Simulation summary

1. amorphous Al2O3 on bixbyite In2O3(001), Al atom (bonded to 4 O at 1.72 to 1.90 Å and 1 Cl at 2.43 Å; bonded to the added Cl; 0.8 Å into the amorphous Al2O3 from the interface) at an O vacancy with added Cl (charge +1; 2.1 Å into the amorphous Al2O3 from the interface) in a stack: r²SCAN ΔSCF on HSE06 geometries (remark: atoms' shifts narrowly missed their lab check; one small model of the interface; includes a wider rearrangement of the stack; the frozen core made Al's shifts 12% off in test molecules) core-level Al 2p binding-energy shift (relative to the same atom without the defect) 0.55 eV
2. rhombohedral AlLaO3, N–F complex (NO–FO), charge 0, atom: Al with 4 O at 1.83 to 1.90 Å, 1 N at 1.88 Å and 1 F at 2.08 Å, 1.9 Å from the defect: r²SCAN ΔSCF (remark: such values missed their lab check, which had only other elements) core-level Al 2p binding-energy shift (relative to the perfect crystal) -0.23 eV, initial-state part of the Al 2p shift (relative to the perfect crystal) -0.14 eV, final-state (screening) part of the Al 2p shift (relative to the perfect crystal) -0.09 eV
3. GaN, Be–Al complex (Be_i–Al_Ga), charge +2, atom: Al with 4 N at 1.83 to 1.95 Å and 1 Be at 2.24 Å, part of the defect: HSE06 ΔSCF on r²SCAN geometries (remark: such values missed their lab check, which had only other elements) core-level Al 2p binding-energy shift (relative to Al on Ga's site at charge 0) 1.19 eV
4. Si(001) with an overlayer of Al2O3, Al atom (bonded to 4 O at 1.73 to 1.86 Å; 4.3 Å from the defect's centre; 3.2 Å into the amorphous Al2O3 from the interface) at a Si dangling bond (backed by two Si and one O) (charge -1; 0.6 Å into the Si from the interface) in a stack: r²SCAN ΔSCF on HSE06 geometries (remark: atoms' shifts narrowly missed their lab check; one small model of the interface; the frozen core made Al's shifts 12% off in test molecules) core-level Al 2p binding-energy shift (relative to the mean line inside the amorphous Al2O3 without the defect) -0.90 eV
5. baddeleyite-type HfO2, W–Al complex (WHf–AlHf), charge +1, atom: Al with 6 O at 1.85 to 2.16 Å, part of the defect: HSE06 ΔSCF on r²SCAN geometries (remark: such values missed their lab check, which had only other elements) core-level Al 2p binding-energy shift (relative to Al on Hf's site at charge -1) 0.29 eV
6. AlN, Sc–C complex (ScAl–CN), charge +3, atom: Al with 4 N at 1.81 to 2.34 Å and 1 C at 2.00 Å, 2.0 Å from the defect: PBEsol ΔSCF on r²SCAN geometries (remark: such values missed their lab check, which had only other elements; an unsure alignment) core-level Al 2p binding-energy shift (relative to the perfect crystal) 1.51 eV
7. amorphous HfO2 layer between (001)-oriented Ti3AlC electrodes, Al atom (bonded to 1 H at 1.78 Å, 1 O at 1.97 Å and 4 Ti at 2.74 to 2.88 Å; bonded to the added H; in the electrode's outer plane) at interstitial H (0.9 Å outside the electrode's outer plane) in a stack: r²SCAN ΔSCF (remark: atoms' shifts narrowly missed their lab check; one small model of the interface; the stack's own moments are left out; the frozen core made Al's shifts 12% off in test molecules) core-level Al 2p binding-energy shift (relative to the same atom without the defect) 0.17 eV
8. amorphous SiO2 with an amorphous Al2O3 overlayer, Al atom (bonded to 1 H at 1.69 Å and 4 O at 1.82 to 1.92 Å; bonded to the added H; 0.3 Å into the amorphous Al2O3 from the interface) at an O vacancy with added 2 H (charge +2; 1.8 Å into the amorphous Al2O3 from the interface) in a stack: r²SCAN ΔSCF on HSE06 geometries (remark: atoms' shifts narrowly missed their lab check; one small model of the interface; includes a wider rearrangement of the stack; the frozen core made Al's shifts 12% off in test molecules) core-level Al 2p binding-energy shift (relative to the same atom without the defect) 1.59 eV
9. Si3N4/Al0.25Ga0.75N stack with interfaces on the polar Al0.25Ga0.75N faces, Al atom (bonded to 3 N at 1.76 to 1.89 Å; 2.2 Å from the defect's centre; 1.0 Å into the Al0.25Ga0.75N from the interface at the N face (000-1) of Al0.25Ga0.75N) at an N vacancy (charge +3; 3.3 Å into the Al0.25Ga0.75N from the interface at the N face (000-1) of Al0.25Ga0.75N) in a stack: HSE06 ΔSCF (remark: atoms' shifts narrowly missed their lab check; one small model of the interface; the frozen core made Al's shifts 12% off in test molecules; not converged with the cell's size) core-level Al 2p binding-energy shift (relative to the same atom without the defect) 1.20 eV
10. Al2O3/4H-SiC(0001) stack, Al atom (bonded to 3 O at 1.81 to 1.91 Å and 1 Al at 2.48 Å; 1.9 Å from the defect's centre; 5.0 Å into the amorphous Al2O3 from the interface at the C face (000-1) of 4H-SiC) at an O vacancy (charge 0; 5.3 Å into the amorphous Al2O3 from the interface at the C face (000-1) of 4H-SiC) in a stack: HSE06 ΔSCF (remark: atoms' shifts narrowly missed their lab check; one small model of the interface; the frozen core made Al's shifts 12% off in test molecules) core-level Al 2p binding-energy shift (relative to the same atom without the defect) -1.53 eV
11. Al2O3/GaN(0001), Al atom (bonded to 4 O at 1.76 to 1.84 Å; 3.2 Å from the defect's centre; 4.8 Å into the amorphous Al2O3 from the interface at the Ga face (0001) of GaN) at interstitial H (charge +1; 2.6 Å into the amorphous Al2O3 from the interface at the Ga face (0001) of GaN) in a stack: HSE06 ΔSCF (remark: atoms' shifts narrowly missed their lab check; one small model of the interface; the glass has partly ordered; the frozen core made Al's shifts 12% off in test molecules) core-level Al 2p binding-energy shift (relative to the same atom without the defect) 0.31 eV
12. beta-Ga2O3 (space group C2/m), Al on Ga's site next to Li on Ga's site, charge -2, on the Ga site with 6 O at 1.94 to 2.07 Å, atom: Al with 6 O at 1.80 to 2.09 Å, part of the defect: r²SCAN ΔSCF (remark: such values missed their lab check, which had only other elements) core-level Al 2p binding-energy shift (relative to Al on Ga's site at charge 0) -1.04 eV, initial-state part of the Al 2p shift (relative to Al on Ga's site at charge 0) -1.05 eV, final-state (screening) part of the Al 2p shift (relative to Al on Ga's site at charge 0) 0.01 eV
13. Al2O3 on As-terminated GaAs(001), Al atom (bonded to 4 O at 1.79 to 1.91 Å and 1 Cl at 2.32 Å; bonded to the added Cl; 2.1 Å into the amorphous Al2O3 from the interface) at an As dangling bond (backed by two Ga) with added Cl (charge 0; 0.5 Å into the GaAs from the interface) in a stack: HSE06 ΔSCF (remark: atoms' shifts narrowly missed their lab check; one small model of the interface; the passivant doesn't stay bonded at the defect; the defect has rebonded away from its first site; the frozen core made Al's shifts 12% off in test molecules) core-level Al 2p binding-energy shift (relative to the same atom without the defect) -0.27 eV
14. amorphous InGaZnO4 with an amorphous Al2O3 overlayer, Al atom (bonded to 4 O at 1.77 to 1.96 Å and 1 F at 1.78 Å; bonded to the added F; 3.3 Å into the amorphous Al2O3 from the other interface) at an O vacancy with added 2 F (charge 0; 5.6 Å into the amorphous Al2O3 from the interface) in a stack: PBEsol ΔSCF on HSE06 geometries (remark: atoms' shifts narrowly missed their lab check; one small model of the interface; the frozen core made Al's shifts 12% off in test molecules) core-level Al 2p binding-energy shift (relative to the mean line inside the amorphous Al2O3 without the defect) 0.57 eV, initial-state part of the Al 2p shift (relative to the mean line inside the amorphous Al2O3 without the defect) 0.51 eV, final-state (screening) part of the Al 2p shift (relative to the mean line inside the amorphous Al2O3 without the defect) 0.06 eV